DFT results

formula  case  functional  remark  Ea (relative to the adsorbed state) [eV]  apparent activation energy (TS relative to the separated reactants) [eV]  reverse activation barrier measured from the adsorbed final state [eV]  ΔE‡_overall, largest rise from any state to a subsequent one, desorption step included [eV]
Ge(111)-H surface  reaction Si2Cl6(g) + H* → SiCl3* + SiHCl3(g) (exchange with a surface group; the two bonds swap partners) at a surface Ge atom, surface cell area 1.25 nm²  HSE06-D3(BJ)//r²SCAN+rVV10 with a ωB97M-V cluster correction  not checked against measurements  2.15  1.68  2.92  2.15